Computed values

compound, case, theory, remark, result
amorphous Ga-Zn-O with Ga:Zn = 5:1, "O atom (bonded to 3 Ga; 2.48 Å from the defect) at an O vacancy holding two H (charge 0; as two H on metals; the missing O was bonded to 3 Ga; nearest metals Ga at 1.7 Å, Ga at 1.9 Å, Ga at 2.0 Å, Ga at 3.2 Å and Zn at 3.2 Å)", r2SCAN meta-GGA, such values missed their lab check; a learned potential made the glass; includes a lasting rearrangement of the glass, nuclear quadrupole coupling constant C_Q of ¹⁷O 5.13 MHz; quadrupole asymmetry parameter η 0.28
bare Au(111) surface, "ordered monolayer of the carboxylic acid C12H22O2 (R-COOH → RCOO* + ½ H2, R = undec-10-enyl)", optB88-vdW on rev-vdW-DF2 geometries, this kind of calculation missed its lab check; without the herringbone reconstruction, "energetically most favorable coverage on a per-molecule basis (out of 3.92, 4.58 and 5.49) 5.49 molecules/nm²"
near-interfacial H_i defect in a heterostructure of HfO2/SiO2 on Si0.75Ge0.25(001) epitaxially strained to Si, "0.1 Å into the Si0.75Ge0.25 from interface 1, the upper (001) face of Si0.75Ge0.25 against SiO2, bonded to 1 Ge + 1 Si at charge +1, bonded to 1 Si at charge -1", HSE06 hybrid DFT, one site in one model; this method missed its lab check, "E(+1/0) − E_V, with E_V of Si0.75Ge0.25 0.50 eV; thermodynamic transition level (+1/0), energy below the conduction band edge of Si0.75Ge0.25 0.41 eV; thermodynamic transition level ε(+1/0) relative to the valence band maximum of amorphous SiO2 4.72 eV; E_CBM(a-SiO2) − ε(+1/0) 2.75 eV; thermodynamic transition level ε(+1/0) relative to the valence band maximum of amorphous HfO2 3.96 eV; E_CBM(a-HfO2) − ε(+1/0) 1.60 eV"
4H-silicon carbide, "As dopant on a Si site neighboring a Cl dopant on a C site (As_{Si}–Cl_{C}), 4H polytype, charge +1, spin 1/2, on the hexagonal site of C and the hexagonal site of Si, about Cs symmetry, nucleus: Si with 3 C at 1.83 Å and 1 Cl at 2.45 Å, with the most spin", r2SCAN on HSE06 geometries, the isotropic part lacks core polarization, isotropic hyperfine constant a(²⁹Si) -116 MHz; anisotropic ²⁹Si hyperfine constant b (A∥ = a + 2b) -42.2 MHz
one extra Rh atom in a BPSG network with three B and two P to every 14 Si, "q = +1, mean over supercells", r2SCAN meta-GGA, the glass is a bond-switching model, Bader charge of Rh in the initial state of the migration 0.77 e; total magnetic moment in the initial state of migration 2 μ_B; nearest-neighbour distance of Rh in the initial state of migration 2.21 angstrom; strain energy of the glass in the initial state of migration 0.35 eV
"W–O bond-breaking reaction in the etching of WO3 by aqueous HF2⁻ with NH4⁺, modeled by the WO2(OH)-OWO2OH cluster", "with 3 extra waters treated explicitly, 1 mol L⁻¹ preassembled etchant, metal first coordinates the incoming group", PBE0-D3(BJ)/SMD//B3LYP-D4, "this method missed its lab check; includes the metal's uptake of water; the metal may hold too few waters; forms with a further bridge, which can be much lower, were left out", "relative free energy ΔG of IM1 at 25 °C (bond still intact, new ligand other than water at the metal centre, separated reactants taken as zero) -55.5 kJ/mol; ΔG of the second intermediate vs. separated reactants (bond intact, new ligand other than H2O on the metal, 25 °C) -83.1 kJ/mol; Gibbs free energy of the product complex relative to the separated reactants at 25 °C -47.4 kJ/mol"
reaction Ru(acac)3* → Ru(CH3C(O)CHC(CH2)O)(acac)2* + H* on Ru(10-15) precovered with 8.9 H per nm², "1.69 nm² cell, acac: acetylacetonate", harmonic transition-state theory on r2SCAN+rVV10//rev-vdW-DF2, "the same calculation in rev-vdW-DF2 missed its lab check on clean surfaces' barriers; may be too fast, as any rise to the separated fragments isn't counted", "log10 k_f(200 °C) in s⁻¹ 12.4; log10 k_f(300 °C) in s⁻¹ 12.4; log10 k_f(400 °C) in s⁻¹ 12.5; log10(reaction probability per collision from the gas) at 300 °C, site blocking by the layer ignored 0.0"
initially clean m-ZrO2(001) with 11.2 HBr/nm² adsorbed (rearranged structure), cell area 1.07 nm², HSE06//r2SCAN+rVV10, "a rebuilt layer, which a real surface needn't reach", "E_HOMO of the slab's top half (vs. vacuum level) -8.12 eV; lowest unoccupied eigenvalue of the upper half of the slab, aligned to the vacuum level -4.14 eV"
the gas-phase reaction Ru(C2H5)Cp(CO)2 + Si(NH2)(OSiH3)3 → Ru(NHSi(OSiH3)3)Cp(CO)2 + C2H6, second reactant: a molecular model of an amino group on oxide; surface modeled: silicon oxynitride, PW6B95-D3(BJ)//ωB97X-D3(BJ), not checked against measurements, Δ_rH(298 K) -12.3 kJ/mol
Ga vacancy near the pseudomorphic Al0.5Ga0.5N/GaN(0001) interface, "d = 4.1 Å from interface 1 into Al0.5Ga0.5N, the Ga face (0001) of GaN against Al0.5Ga0.5N, 4-fold N coordination", HISS, one site in one model; a broken-symmetry spin state; the same calculation in HSE06 missed its lab check, "effective electron correlation energy, U_eff, of the defect in charge state 0 0.28 eV"
amorphous In-Ga oxide (In:Ga = 1:2), "Ga atom (bonded to 5 O; 2.62 Å from the defect) at an O vacancy holding one H (charge -1; as H on metal; the missing O was bonded to 2 In and 1 Ga; nearest metals In at 1.9 Å, In at 1.9 Å, Ga at 1.9 Å, In at 3.3 Å and Ga at 3.5 Å)", HSE06 on r2SCAN geometries, "such values missed their lab check; a learned potential made the glass; metals trap two of the electrons, and in HSE06 such forms are almost never as stable as charge +1; the sign means little, as η is near 1", ⁷¹Ga NMR quadrupolar coupling parameter C_Q -22.8 MHz
amorphous In-Ga-Zn-O (In:Ga:Zn = 2:1:3), "O atom (bonded to 1 In, 1 Ga and 2 Zn; 3.96 Å from the defect) at an O vacancy holding two H (charge +2; as one H on metal and a hydroxyl; the missing O was bonded to 3 In and 1 Zn; nearest metals In at 2.0 Å, Zn at 2.3 Å, In at 2.4 Å, In at 2.8 Å and Zn at 2.8 Å)", HSE06 on r2SCAN geometries, such values missed their lab check; a learned potential made the glass, nuclear quadrupole coupling constant C_Q of ¹⁷O 1.07 MHz